DFT results

formula; theory; distance to the nearest Se atom (at the easiest hop's saddle) [Å]; height above the clean surface's outermost atom (at the easiest hop's saddle) [Å]; Bader charge (at the easiest hop's saddle) [e]; magnitude of its Hirshfeld spin moment (at the easiest hop's saddle) [μB]
single V atom adsorbed on monolayer MoSe₂; r2SCAN+rVV10; 2.47; 1.75; 0.69; 3.74